Computed values

layered monoclinic GeSe₂ | r²SCAN+rVV10 | rigidity modulus: 10 GPa | Young's modulus E: 24 GPa; vs measured: GeSe2 (amorphous): shear modulus = 11 GPa, Young's modulus = 27.5 GPa
Au₂Zr₂N (space group P3̄m1) | r2SCAN | rigidity modulus: 44 GPa | Young's modulus E: 120 GPa
PtHf7V8W4O48 (space group P1) | r2SCAN | rigidity modulus: 31 GPa | Young's modulus E: 74 GPa
Ti4Au6N3 (space group R-3m) | r2SCAN | rigidity modulus: 59 GPa | Young's modulus E: 160 GPa